Calculated properties

Compound, Space group, System, observed, Method, Remark, Result
orthorhombic MoCo5, "Cmmm, orthorhombic", at the lattice parameters of MoPd5, -, r²SCAN, doubtful, wavenumber of the lowest-lying optical phonon at the Brillouin zone centre (negative if imaginary) 73.26 cm^-1
rhombohedral AlGeS2, "R-3m, rhombohedral", at the lattice parameters of AlSnS2, -, SCAN, -, calculated band gap Eg 0.00 eV
HgZn2S3, C2, -, -, TASK, -, harmonic mean of the directional hole effective masses 0.600 m₀
CaMgPO4F, C2/c, -, "refractive index = 1.594 (isokite, at 589 nm, monoclinic)", r²SCAN, -, wavenumber of the lowest-lying optical phonon at the Brillouin zone centre (negative if imaginary) 36.88 cm^-1; ε∞ (isotropic average) 2.623; static refractive index n(0) averaged over directions 1.619
hexagonal CsY2TlSe4, "P-6m2, hexagonal", -, -, M06-SX, -, calculated band gap Eg 2.49 eV
Mg3Zn2O5, R-3m, "+1.6% biaxial strain in the (0001) plane, other dimensions held", -, GAM, -, strain-induced change in total energy 4.963 meV atom⁻¹; ⟨σ∥⟩ (tension positive) 5.496 GPa
K2NiF4-type Ca2SiO4, -, uniaxially strained by +2.4% along [110], "unstrained Ca2SiO4 (larnite): refractive index = 1.715 (at 589 nm, single tabulated value)", r2SCAN+D4, -, wavenumber of the lowest-lying optical phonon at the Brillouin zone centre (negative if imaginary) 184.8 cm^-1; ε∞ (isotropic average) 3.497; static refractive index n(0) averaged over directions 1.870
hexagonal Y2In, "P6_3/mmc, hexagonal", -, -, r²SCAN, -, calculated band gap Eg 0.00 eV